Simulation summary

crystal & case & functional & remark & adsorption free energy in the harmonic approximation at 200 °C and 10 Pa [eV] & adsorption free energy in the harmonic approximation at 300 °C and 10 Pa [eV] & adsorption free energy in the harmonic approximation at 400 °C and 10 Pa [eV] \\
\hline
Ru(tmm)(CO)3 adsorbed on Ru(10-15) & tmm: trimethylenemethane & rev-vdW-DF2 & this method missed its lab check on binding energies & -3.39 & -3.09 & -2.79 \\
atomic F adsorbed on Si-terminated C54-TiSi2(111) & - & RPBE//rev-vdW-DF2 & the same calculation in rev-vdW-DF2 missed its lab check on binding energies & -3.68 & -3.48 & -3.27 \\
Co/Si-terminated CoSi2(110) with adsorbed Co(CO)4 & - & r²SCAN+rVV10//rev-vdW-DF2 & the same calculation in rev-vdW-DF2 missed its lab check on binding energies; a pose with a barely broken bond is lower; some starts fell apart, so it may be short-lived & -0.53 & -0.22 & 0.08 \\
cyclo-C(CHCH2)CHCHCHCHCH adsorbed on Mo(321) & - & RPBE//rev-vdW-DF2 & the same calculation in rev-vdW-DF2 missed its lab check on binding energies & -0.49 & -0.17 & 0.14 \\
cyclo[C(CHCH3)CHCHCHCH] adsorbed on Rh(111) & - & r²SCAN+rVV10//rev-vdW-DF2 & the same calculation in rev-vdW-DF2 missed its lab check on binding energies; the slab's lower magnetic state isn't used & -2.70 & -2.40 & -2.09 \\
Ir(CH2CHCH2)3* on Si-terminated IrSi(011) (setting with b < a < c) & - & r²SCAN+rVV10//rev-vdW-DF2 & the same calculation in rev-vdW-DF2 missed its lab check on binding energies & -1.13 & -0.83 & -0.53 \\
CpH on the Al/Rh-terminated RhAl(110) surface & - & optB88-vdW//rev-vdW-DF2 & the same calculation in rev-vdW-DF2 missed its lab check on binding energies & -0.12 & 0.16 & 0.44 \\
Ni/Si-terminated NiSi(111) with adsorbed HCHO & - & rev-vdW-DF2 & this method missed its lab check on binding energies & -0.91 & -0.65 & -0.39 \\
AlCl3 adsorbate on Cu(111) & - & rev-vdW-DF2 & this method missed its lab check on binding energies & -0.10 & 0.13 & 0.36 \\
SiH3Cl(ads) on the mixed Mo–Si termination of tetragonal MoSi2(110) & - & r²SCAN+rVV10//rev-vdW-DF2 & the same calculation in rev-vdW-DF2 missed its lab check on binding energies & -0.43 & -0.18 & 0.06 \\
SiH3F adsorbate on W(110) & - & rev-vdW-DF2 & this method missed its lab check on binding energies & -1.52 & -1.27 & -1.02 \\
Al/Co-terminated CoAl(110) with adsorbed CH3I & - & rev-vdW-DF2 & this method missed its lab check on binding energies & 0.12 & 0.34 & 0.57 \\
Al(C2H5)2(CH3O)* on Al-terminated Al3Ta(110) & - & r²SCAN+rVV10//rev-vdW-DF2 & the same calculation in rev-vdW-DF2 missed its lab check on binding energies; some starts fell apart, so it may be short-lived & -0.89 & -0.59 & -0.29 \\
cyclo-C(CH3)CH2CH2CH2CH adsorbed on Ir(111) & - & rev-vdW-DF2 & this method missed its lab check on binding energies & -0.04 & 0.26 & 0.55 \\
SiH3OC(CH3)(CHC(CH3)(O)) adsorbed on Si-terminated NiSi2(111) & - & rev-vdW-DF2 & this method missed its lab check on binding energies; a lower, chelated state may have been missed & -0.29 & 0.01 & 0.31 \\
CpH adsorbed on Ru/Si-terminated CsCl-type RuSi(110) & - & rev-vdW-DF2 & this method missed its lab check on binding energies & -0.01 & 0.27 & 0.55 \\
CH3 adsorbed on Si-terminated ZrSi2(021) (axes c < a < b) & - & r²SCAN+rVV10//rev-vdW-DF2 & the same calculation in rev-vdW-DF2 missed its lab check on binding energies & -1.54 & -1.29 & -1.05 \\